DFT results

When the (10-11) facet of WRh3 in P63/mmc (6.4 Å thick layer) is calculated with HSE06 hybrid DFT (remark: doubtful: it includes the strain energy of another functional's geometry), the surface energy is 3.11 J m⁻².

When the (110) facet of Mg2Zr2Ti in I4/mmm (6.4 Å thick layer) is calculated with EAM (force field), the surface energy is 1.21 J m⁻².